Calculated properties

Compound, Space group, Case, Functional, B0 [GPa]
Au₄AgGa, "Cmmm, No. 65", -, DFT (PBEsol), 148
NbPd₇, "Fm-3m, No. 225", at a pressure of 3 GPa, GFN1-xTB (tight binding), 156